{"formula": "Mg3Sb2O8", "sg": "R-3m", "xc": "r²SCAN", "theoretical smallest direct gap [eV]": 2.121}
{"formula": "Sr₃CdS₄", "sg": "Pm-3m", "xc": "HSE06", "theoretical smallest direct gap [eV]": 0.842}
{"formula": "Cu₂GeSTeSe", "sg": "P2₁", "case": "at the lattice parameters of Cu₂SnSTeSe", "xc": "r²SCAN", "remark": "doubtful: the gap is so narrow that the bands may be crossed or inverted", "theoretical smallest direct gap [eV]": 0.154}
{"formula": "AlBNP", "sg": "P3m1", "case": "-3% axial strain along [1-100] at fixed cross-section", "xc": "DD-PBE0", "theoretical smallest direct gap [eV]": 2.086}
{"formula": "BeCd₃Se₂Te₂", "sg": "Pmm2", "xc": "TM", "theoretical smallest direct gap [eV]": 0.906}
{"formula": "HgZn3S2Se2", "sg": "Pm", "case": "+3% uniaxial strain along [100]", "xc": "DD-PBE0+SOC", "theoretical smallest direct gap [eV]": 1.591}
{"formula": "LaScCu₂O₄", "sg": "P-3m1", "case": "at the lattice parameters of YScCu₂O₄", "xc": "HISS+SOC", "theoretical smallest direct gap [eV]": 4.005}
{"formula": "8H-SiC", "sg": "P63mc", "case": "+3% uniaxial strain along [0001], other dimensions held", "xc": "DD-r2SCANH", "theoretical smallest direct gap [eV]": 4.139, "lab value": "unstrained SiC (cubic, F-43m): smallest direct gap 6.0 eV (300 K)"}